First-principles data

When Cs1 H1 O6 P2 (space group P1, No. 1) is calculated with r2SCAN, the magnetic moment is 0.00 μB/atom.
We ran PBE on KNbSe2 (space group P63/mmc) and found that its magnetic moment is 0.00 μB/atom.
We ran r2SCAN on Ni4 Pd1 Pt1 (space group P4/mmm, No. 123) and found that its magnetic moment is 0.67 μB/atom.
We ran r2SCAN on LaY2Ge6 (space group P-4m2) and found that its magnetic moment is 0.00 μB/atom.
When Ca1 Cu2 S2 (space group R3m, No. 160) is calculated with HSE06, the magnetic moment is 0.00 μB/atom.
When Li2 O3 Re1 (space group C2/c, No. 15) is calculated with r2SCAN, the magnetic moment is 0.00 μB/atom.
We ran r2SCAN on Mn1 Mo1 O6 Sr2 (space group I4/mmm, No. 139) and found that its magnetic moment is 0.32 μB/atom.
We ran r2SCAN+rVV10 on I2 Pt1 Rh1 Te2 (space group C2/m, No. 12) and found that its magnetic moment is 0.00 μB/atom.